DFT results

zinc blende gallium monoarsenide, Mg interstitial migration, 2+ charge state; RPA+ on HSE06's orbitals; ΔEm for three-dimensional migration 0.86 eV
ordered Sr0.25Ca0.75O (No. 221), Li_Sr; r2SCAN with HSE06 band edges (remark: further charges may be stable); acceptor level (-1/0) above Ev 0.91 eV; acceptor level (-1/0) below Ec 4.11 eV
hexagonal nickel monoselenide(10-10) surface, outermost layer Se, subsurface 2 Ni; r²SCAN; calculated electronic band gap of the surface 0.21 eV
AlB2-type MgB2 (P6/mmm), neutral B vacancy, B-rich; r²SCAN; formation energy E_f 1.82 eV